First-principles data

Q: What does DFT-r2SCAN give for ZrCo2SiC (space group Cmcm)?
A: The 4d orbital population per Zr atom (occupied states) is 3.0, the zirconium 4d band centre (filled states only, Fermi level at zero) is -3.24 eV, the 3d orbital population per Co atom (occupied states) is 7.8, the cobalt 3d band centre (filled states only, Fermi level at zero) is -2.65 eV, the 3p orbital population per Si atom (occupied states) is 3.0 and the silicon 3p band centre (filled states only, Fermi level at zero) is -4.33 eV.